{"formula": "cubic Y2O3", "sg": "Ia-3", "case": "N incorporated on the O sublattice complexed with N incorporated on the O sublattice (NO–NO), charge +1, C2 symmetry, local vibrational mode: the only one, mainly a stretch of N-N", "xc": "DFT (r2SCAN)", "kinetic energy distribution (KED) fraction for one of the two N atoms in the defect": 0.50, "fraction of the mode's kinetic energy on the other of the two defect N atoms": 0.50, "angle between ⟨110⟩ and the displacement of one of the two N atoms in the defect [degrees]": 8}
{"formula": "N2H4 adsorbate on Ru(0001) with a preadsorbed chd density of 1.9 nm⁻²", "case": "1.59 nm² cell, chd: 1,3-cyclohexadiene", "xc": "rev-vdW-DF2", "shortest interfacial N–Ru bond, adsorbate N to surface Ru [Å]": 2.20, "N-H bond length of the adsorbed species [Å]": 1.03, "N–N bond distance in the adsorbate [Å]": 1.47}
{"formula": "Cu", "sg": "Fm-3m", "case": "rhodium atoms randomly occupying copper lattice sites, concentration of 2.9 per 100 host sites", "xc": "r²SCAN on PBEsol geometries", "approximate Cu share of the projected DOS at the Fermi level [%]": 88, "approximate Rh share of the projected DOS at the Fermi level [%]": 12}
{"formula": "Cu2O", "sg": "Pn-3m", "case": "Cl on O's site next to Cl on O's site, in its lowest form at each charge", "xc": "hybrid DFT (HSE06)", "remark": "not checked against measurements", "formation energy change ΔE_form of the defect in charge state 0 for a -1.5% hydrostatic change in cell volume [meV]": -38, "formation energy change ΔE_form of the defect in charge state 0 for a +1.5% hydrostatic change in cell volume [meV]": 9, "E_f(ε) − E_f(0) for charge state q = 0, biaxial strain ε = -2% in the (001) plane, most favorable orientation [meV]": -35, "E_f(ε) − E_f(0) for charge state q = 0, biaxial strain ε = +2% in the (001) plane, most favorable orientation [meV]": -22, "ΔE_form (-1% strain, uniaxial stress ∥ [110], q = 0, most stable orientation) [meV]": -54, "ΔE_form (+1% strain, uniaxial stress ∥ [110], q = 0, most stable orientation) [meV]": -37}
{"formula": "amorphous Ti36Si24N40", "case": "melt-quenched, atoms at rest", "xc": "r²SCAN + Kubo-Greenwood on PBEsol geometries", "remark": "this method missed its lab check on glasses; the true value may be far higher, owing to localization; glasses richer in Si come out far too low; quenched so fast that a real film may be bonded otherwise; not fully relaxed; a learned potential made the glass", "ρ(T → 0) [uOhm cm]": 325}
{"formula": "wurtzite AlN", "sg": "P6_3mc", "case": "Tc incorporated on the Al sublattice (TcAl), total spin moment of 4 μB in the 0 charge state and 5 μB in the -1 charge state, with a metastable structure in the 0 charge state", "xc": "hybrid DFT (HSE06)", "remark": "such energies were too low in their lab check", "vertical photoluminescence energy for electron capture at charge 0 [eV]": 1.15, "vertical optical ionization energy, electron to the conduction band, initial charge state -1 [eV]": 2.94, "vertical emission energy for radiative capture of a hole by the defect in charge state -1 [eV]": 2.65, "vertical valence-band-to-defect transition energy, initial charge 0 [eV]": 4.45}
{"formula": "Hf0.5Zr0.5O2:(Mg,Nb) in the polar Pca2₁ phase, on 6.25% and 12.5% of cation sites respectively", "case": "fully relaxed, one Hf13Zr13Nb4Mg2O64 special quasirandom structure (SQS), single-domain, x_1 along the long axis and x_3 along P, with P referenced to fluorite", "xc": "DFT (r2SCAN)", "remark": "not checked against measurements", "piezoelectric stress constant e33 [C m⁻²]": -1.52, "piezoelectric stress constant e31 [C m⁻²]": -2.73, "piezoelectric stress constant e32 [C m⁻²]": -1.91, "piezoelectric stress constant e15 [C m⁻²]": -0.38, "piezoelectric stress constant e24 [C m⁻²]": 0.70}
{"formula": "SiO2 on Si0.5Ge0.5(001) biaxially strained to the Si lattice constant", "case": "Si atom (bonded to 1 O at 1.68 Å, 1 Ge at 2.41 Å and 2 Si at 2.41 to 2.58 Å; 1.4 Å from the defect's centre; 0.4 Å into the Si0.5Ge0.5 from the interface) at an O vacancy (charge 0; 0.7 Å into the amorphous SiO2 from the interface) in a stack", "xc": "PBEsol ΔSCF on HSE06 geometries", "remark": "atoms' shifts narrowly missed their lab check; one small model of the interface; the alloy is an ordered stand-in; the frozen core made Si's shifts 12% too large in test molecules", "Si 2p core-level shift relative to the mean binding energy inside defect-free Si0.5Ge0.5 [eV]": 1.42, "Si 2p binding energy shift due to initial-state effects, relative to the line averaged over the Si0.5Ge0.5 interior before the defect is introduced [eV]": 1.11, "final-state contribution to the Si 2p binding-energy shift relative to the mean line inside defect-free Si0.5Ge0.5 [eV]": 0.31}
{"formula": "TaN", "sg": "P-6m2", "case": "interstitial V", "xc": "RPBE on r²SCAN geometries", "remark": "not checked against measurements", "V defect formation energy (reference: elemental bulk V) [eV]": 9.15}
{"formula": "Si0.5Ge0.5(100)-(2×1):Cl surface with one Cl bonded to each dimer atom", "case": "one impact of a neutral 15 eV Ar atom, incident at 0° to the surface normal, trajectory 0.53 Å from Cl (height 2.0 Å above the top) and 1.22 Å from a top-level Ge, 0 K slab, snapshot at peak projectile force", "xc": "r²SCAN+rVV10 on r²SCAN geometries", "remark": "not checked against measurements; one trajectory, not a mean", "potential energy relative to the slab at rest and the projectile at infinity [eV]": 7.54}
{"formula": "product complex of the gas-phase protolysis Co(acac)2 + HI → Co(acac)I + Hacac", "case": "quartet; Hacac: acetylacetone (enol), acac: acetylacetonate", "xc": "ωB97M-V//ωB97X-D3(BJ)", "remark": "not checked against measurements", "H − H(separated reactants) at 298 K [kJ/mol]": -70.1}
{"formula": "capacitor at V = 0 (film: wurtzite Ga0.67Sc0.33N (0001), both electrodes: RuAl (001) with Al termination)", "case": "single-domain ordered alloy film of 8 cation planes, less abundant cation in zigzag chains, atomically sharp contacts to CsCl-type RuAl strained to the film", "xc": "r²SCAN+rVV10", "remark": "not checked against measurements", "algebraically smaller principal strain of the electrode made commensurate with the film (compression negative) [%]": -4.0, "first principal strain ε1 of the electrode lattice-matched to the film (tension positive) [%]": -0.2}
{"formula": "HfO2/SiO2 on Si(001)", "case": "O atom (bonded to 4 Hf at 2.09 to 2.51 Å; 4.2 Å from the defect's centre; 3.6 Å into the amorphous HfO2 from the SiO2/HfO2 interface nearest the channel's upper face) at an O vacancy (charge +2; 4.5 Å into the amorphous HfO2 from the SiO2/HfO2 interface nearest the channel's upper face) in a stack", "xc": "r²SCAN ΔSCF on HSE06 geometries", "remark": "atoms' shifts narrowly missed their lab check; one small model of the interface; includes a wider rearrangement of the stack; a final state kept from drawing electrons into an empty level; includes this model's interface dipole", "O 1s core-electron binding energy (CEBE) minus its mean inside the amorphous SiO2 on the channel's top face without the defect [eV]": -1.07}
{"formula": "β-Si3N4 (0001) with surface densities of 6.0 nm⁻² for NH2 and 6.0 nm⁻² for NH", "case": "C atom (in a molecule with no bond to the surface; bonded to H, 2 C and Hf; one of 8 alike) of intact adsorbed Hf(MeCp)2Me(OMe), surface concentration Γ = 0.67 nm⁻²", "xc": "r²SCAN ΔSCF on r²SCAN+rVV10 geometries", "remark": "not checked against measurements", "core-level C 1s binding-energy shift (relative to C bonded to H, 2 C and Hf in gaseous Hf(MeCp)2Me(OMe), a mean over 8 such atoms) [eV]": -0.97, "initial-state part of the C 1s shift (relative to C bonded to H, 2 C and Hf in gaseous Hf(MeCp)2Me(OMe), a mean over 8 such atoms) [eV]": -0.26, "final-state (screening) part of the C 1s shift (relative to C bonded to H, 2 C and Hf in gaseous Hf(MeCp)2Me(OMe), a mean over 8 such atoms) [eV]": -0.71}
{"formula": "pristine NiAl(110)", "case": "ordered monolayer of the phosphonic acid C18H39O3P (R-PO(OH)2 → RPO3H* + ½ H2, R = octadecyl), grafting density 4.33 molecules/nm², 1 per simulation cell", "xc": "rev-vdW-DF2", "remark": "this kind of calculation missed its lab check; such tilts were far too large", "tail-group tilt (from surface normal) [degrees]": 39}
{"formula": "outward B transport at the MnP-type RhSi(011) surface terminated by Si", "case": "b < a < c, B coverage 1.3 nm⁻², from the lowest-energy site at 2.15–4.3 Å depth to that at ≤ 2.15 Å", "xc": "RPBE on rescaled rev-vdW-DF2 geometries", "remark": "not checked against measurements", "overall activation energy (no ZPE) [eV]": 1.07}
{"formula": "HfSSe on ZrS2 with the S plane at the interface (S-Hf-Se upward), sliding from AbC AbC to AbC BcA stacking", "case": "sites labeled bottom to top, uppercase for anions and lowercase for cations, strained to the same lattice parameter", "xc": "optB86b-vdW", "remark": "not checked against measurements; sensitive to the choice of valence shells", "AbC AbC-stacked interlayer binding energy [meV/Å²]": 21.88, "sliding energy barrier from AbC AbC stacking [meV per unit cell]": 29.25, "areal sliding energy barrier out of AbC AbC stacking [meV/Å²]": 2.519, "sliding energy barrier from AbC BcA stacking [meV per unit cell]": 2.89, "maximum restoring shear stress for interlayer sliding away from AbC AbC stacking [MPa]": 464}
{"formula": "a-Ga-Zn-O (cation ratio Ga:Zn = 2:1)", "case": "O atom (bonded to 3 Ga; 3.89 Å from the defect) at interstitial H (charge +1; as a hydroxyl; nearest metals Zn at 2.3 Å, Ga at 2.4 Å, Zn at 2.8 Å, Ga at 3.0 Å and Ga at 3.1 Å)", "xc": "DFT (r2SCAN)", "remark": "not checked against measurements; a learned potential made the glass; without the cell's charged background, about 0.2 eV higher per unit of positive charge; with the core hole its sign may differ", "initial-state oxygen 1s core-electron binding energy minus its mean value in the film without defects [eV]": 0.47, "initial-state O 1s core-level binding energy shift relative to the same atom in the defect-free structure [eV]": -0.07}
{"formula": "ZB InP", "case": "N incorporated on the P sublattice complexed with a H interstitial (N(P)–H(i)), charge 0, spin 1/2, about C3v symmetry, nucleus: In with 1 H at 2.32 Å and 3 P at 2.55 Å, with the most spin", "xc": "hybrid DFT (HSE06)", "∫(ρ↑ − ρ↓) dV over the atom's Voronoi cell [electrons]": 0.266, "spin-up minus spin-down s occupation in the atom's PAW sphere [electrons]": 0.088, "integrated p spin density inside the atomic PAW sphere [electrons]": 0.231, "d-projected spin magnetization within the atom's PAW sphere [electrons]": 0.005}
{"formula": "protonolysis reaction RuH(O)F3(g) + H2(g) → RuH2(O)F2(g) + HF(g)", "xc": "r²SCAN-D4//ωB97X-D3(BJ)", "remark": "the same calculation in ωB97M-V missed its lab check on activation energies; a species has a lower, rearranged form", "singlet TS enthalpy relative to isolated reactants (T = 298 K) [kJ/mol]": 94.1}
{"formula": "monoclinic HfO2", "sg": "P2_1/c", "case": "C incorporated on the O sublattice complexed with Zr incorporated on the Hf sublattice (CO–ZrHf), charge +3, spin 1/2, on the O site with 3 Hf at a mean 2.08 Å, about C1 symmetry, nucleus: Hf with 6 O at 2.03 to 2.28 Å and 1 C at 2.45 Å, 2.45 Å from the atom with the most spin", "xc": "r²SCAN on HSE06 geometries", "remark": "the isotropic part lacks core polarization", "Hf-177 isotropic HFCC [MHz]": 54.8, "axial part (A∥ − A_iso)/2 of the ¹⁷⁷Hf hyperfine tensor [MHz]": 6.35}
{"formula": "beta-Ga2O3", "sg": "C2/m", "case": "N incorporated on the O sublattice complexed with a vacancy on the O sublattice (NO–VO), first O site 4-coordinate by Ga, mean 2.01 Å, second O site 3-coordinate by Ga, mean 1.87 Å, spin-only moments 0 μB (charge +3) and 1 μB (charge +2)", "xc": "hybrid DFT (HSE06)", "remark": "a lower electronic state was found; the pair isn't bound at some charges; such values missed their lab check", "relaxation energy in charge state +3, from the equilibrium geometry of charge state +2 [eV]": 2.32, "Huang–Rhys factor for lattice relaxation after the charge-state change +2 → +3, evaluated in charge state +3": 31, "1D effective phonon energy ħΩ, charge +3, +3/+2 CCD [meV]": 74, "1D effective phonon energy ħΩ, charge +2, +3/+2 CCD [meV]": 34}
{"formula": "a-In-Ga-O (cation ratio In:Ga = 1:2)", "case": "O atom (bonded to 3 In; 2.54 Å from the defect) at interstitial H (charge -1; as H on metal; nearest metals Ga at 1.8 Å, In at 2.1 Å, In at 2.4 Å, In at 3.3 Å and Ga at 3.5 Å)", "xc": "LAK on r²SCAN geometries", "remark": "such values missed their lab check; a learned potential made the glass; usually not the lowest form at this charge; includes a lasting rearrangement of the glass", "NQCC C_Q for ¹⁷O [MHz]": 4.94}
{"formula": "bare (110)-oriented Mo", "case": "band of the symmetric Si-C stretch of CH3 bonded to Mo and Si (one mode per cell) at the reacting site after the step SiMe3(NMe2) → SiMe3* + NMe2*, cell area 1.1 nm²", "xc": "DFT (PBEsol)", "remark": "not checked against measurements; the product may have lower forms", "infrared band strength per cell for out-of-plane polarisation [km/mol]": 2.6}